r2SCAN with HSE06 band edges run on TaSn2/Ge(110) (remark: this method failed its lab check) finished: Schottky barrier Φn = 0.59 eV, Schottky barrier Φp = 0.06 eV
r2SCAN+rVV10 run on rhombohedral MgCN2(01-12) on rhombohedral RbHoSe2(10-11) finished: ideal work of separation (W_sep) = 0.30 J/m2, minimum atom–atom distance between film and substrate = 2.98 Å, interface dipole = 1.16 eV
r2SCAN with HSE06 band edges run on ZrCr2/ZnTe(001) (remark: this method failed its lab check) finished: Schottky barrier Φn = 1.01 eV, Schottky barrier Φp = 0.95 eV
r2SCAN with HSE06 band edges run on Sc3Si5 on 6H-SiC(0001) (remark: this method failed its lab check) finished: Schottky barrier Φn = 0.97 eV, Schottky barrier Φp = 1.93 eV
r2SCAN with HSE06 band edges run on crystalline Ti3TaN4 on Al2O3, interfacial oxygen 7 nm⁻² (remark: a learned potential made the glass; doubtful) finished: Schottky barrier Φp = 2.764 eV
HSE06+SOC run on Al0.1875Ga0.8125As0.4375P0.5625–Ga0.5625In0.4375P heterointerface, (001) orientation, at the in-plane lattice constant of GaAs finished: ΔEc (Ga0.5625In0.4375P relative to Al0.1875Ga0.8125As0.4375P0.5625) = -0.015 eV, ΔEv (Al0.1875Ga0.8125As0.4375P0.5625 relative to Ga0.5625In0.4375P) = 0.192 eV, calculated bandgap of Al0.1875Ga0.8125As0.4375P0.5625 = 1.778 eV, calculated bandgap of Ga0.5625In0.4375P = 1.955 eV
r2SCAN+rVV10 run on Pd(001)/Al2O3(11−20) (corundum structure) interface finished: separation between the metal and substrate slabs = 1.65 Å
r2SCAN+rVV10 run on trigonal BaMg2P2(0001) on triclinic Bi4O7(010) finished: ideal work of separation (W_sep) = 2.48 J/m2, minimum atom–atom distance between film and substrate = 1.93 Å, interface dipole = 0.97 eV
r2SCAN+rVV10 with HSE06 band edges run on cubic VIr3(110)/orthorhombic GdScO3(100) (remark: this method failed a lab check: a barrier's change between two metals on one substrate; 4f levels left out) finished: Schottky barrier Φn = 2.86 eV, Schottky barrier Φp = 3.42 eV
r2SCAN+rVV10 run on CuZn(110)/TaN-terminated TaN(11−21) (ε-TaN structure) interface finished: separation work = 2.47 J/m2, work of adhesion Wad (at most 2γ_metal) = 2.47 J/m2, contact angle θ = 58 °, separation between the metal and substrate slabs = 2.18 Å
r2SCAN+rVV10 run on hexagonal Hf5Si3(10-10) on cubic ZnSe(110) finished: minimum atom–atom distance between film and substrate = 2.53 Å, interface dipole = -0.63 eV
r2SCAN+rVV10 with HSE06 band edges run on GaS/WSSe heterobilayer finished: ΔEc (GaS relative to WSSe) = -0.196 eV
r2SCAN+rVV10 run on HfSSe on HfS2 finished: interlayer binding energy per unit area = 13.85 meV Å⁻², separation between the two sheets = 3.364 Å, interface dipole = -0.004 eV
DFT (r2SCAN) run on technetium in hexagonal close-packed cobalt at 400 K finished: intergranular segregation free energy = -0.239 eV, solute segregation energy at the strongest trapping site = -0.319 eV, lattice volume expansion per solute atom = 4.069 Å^3
r2SCAN+rVV10 run on hexagonal C(0001) on tetragonal Ba2OTe(001) (remark: this method failed a lab check: work of separation) finished: ideal work of separation (W_sep) = 0.31 J/m2
r2SCAN+rVV10 with HSE06 band edges run on WTeSe on MoSeS (remark: this method failed a lab check: barrier for holes) finished: ΔEv (MoSeS relative to WTeSe) = -0.862 eV
r2SCAN+rVV10 run on I4/mmm Y2BiO2(103) on P63/mmc Ti2AlN(0001) finished: ideal work of separation (W_sep) = 2.57 J/m2, minimum atom–atom distance between film and substrate = 2.08 Å, work function of Y2BiO2 minus that of Ti2AlN = -1.24 eV
r2SCAN+rVV10 run on Immm Li2PdO2(011) on P63/mmc MgMoN2(0001) finished: ideal work of separation (W_sep) = 2.66 J/m2, minimum atom–atom distance between film and substrate = 1.90 Å, interface dipole = -0.96 eV
r2SCAN+rVV10 with dielectric-dependent hybrid r2SCAN band edges run on F-43m InP(110) on I-42d CdGeAs2(110) (remark: not checked against measurements) finished: ΔEv (InP relative to CdGeAs2) = -0.47 eV, ΔEc (InP relative to CdGeAs2) = 0.61 eV
HSE06+SOC run on Al0.625In0.375N–Al0.75In0.25N heterointerface, (0001) orientation, at the in-plane lattice constant of ZnO finished: ΔEc (Al0.75In0.25N relative to Al0.625In0.375N) = 0.481 eV, calculated bandgap of Al0.625In0.375N = 2.837 eV, calculated bandgap of Al0.75In0.25N = 3.556 eV
r2SCAN with HSE06 band edges run on Mn3Ti on HfSiO4 (remark: a learned potential made the glass; doubtful) finished: Schottky barrier Φp = 4.722 eV
r2SCAN+rVV10 run on orthorhombic V2C(010) on cubic Ca3SnO(110) (remark: this method failed a lab check: work of separation) finished: ideal work of separation (W_sep) = 1.71 J/m2
r2SCAN+rVV10 run on cubic SrMg(111) on trigonal PtTe2(0001) finished: ideal work of separation (W_sep) = 1.43 J/m2, minimum atom–atom distance between film and substrate = 2.76 Å, work function of SrMg minus that of PtTe2 = -1.32 eV
DFT (r2SCAN) run on RuO2 on InAs(001) finished: interface energy E_int = -0.82 J/m2
r2SCAN+rVV10 run on Fm-3m CaF2(111) on P-6m2 WN(0001) (remark: this method missed its lab check) finished: out-of-plane static dielectric constant of the film material (bulk value) = 7.05, optical dielectric constant of the film's bulk crystal along the film normal = 2.20
r2SCAN+rVV10 run on cubic ScPd3(100) on SiC(110) (F-43m) finished: minimum atom–atom distance between film and substrate = 2.12 Å, interface dipole = -0.62 eV
DFT (r2SCAN) run on Ca0.4Mg0.6O/4H-SiC (remark: a learned potential made the glass) finished: volumetric mass density of the gate dielectric = 2.867 g/cm3, high-frequency dielectric constant of the insulator = 3.074
r2SCAN+rVV10 with HSE06 band edges run on C2/m CuAl(001) on P63/mmc K3P(10-10) (remark: this method failed a lab check: a barrier's change between two metals on one substrate) finished: Schottky barrier Φn = 0.28 eV, Schottky barrier Φp = 0.60 eV
DFT (r2SCAN) run on Ru/N-terminated diamond(100) finished: interface energy E_int = 3.98 J/m2
DFT (r2SCAN) run on tellurium replacing silicon at the interface of C54 TiSi2(010) on Si(001), incorporated dose: 0.67x10^14 at/cm2 (remark: a nearly equal site gives another shift; an idealized interface; this method failed its lab check) finished: Schottky barrier height change for electrons relative to the clean interface = 0.00 eV
r2SCAN+rVV10 run on triclinic HfZrO4(001) [baddeleyite (001)] on cubic BaTe(100) finished: ideal work of separation (W_sep) = 0.94 J/m2, minimum atom–atom distance between film and substrate = 2.70 Å, interface dipole = 0.99 eV
r2SCAN+rVV10 run on orthorhombic Ni3B(010) on hexagonal NbSe2(0001) finished: ideal work of separation (W_sep) = 2.30 J/m2, minimum atom–atom distance between film and substrate = 2.18 Å, work function of Ni3B minus that of NbSe2 = -0.94 eV